| compound | symmetry | case | functional | calculated widest gap near the Fermi level [eV] | calculated gap between filled and empty levels [eV] |
|---|---|---|---|---|---|
| Y3Sc2In2N7 | Imm2 | neutral O interstitial, 28-atom cell | DFT-HSE06 | 2.262 | 2.262 |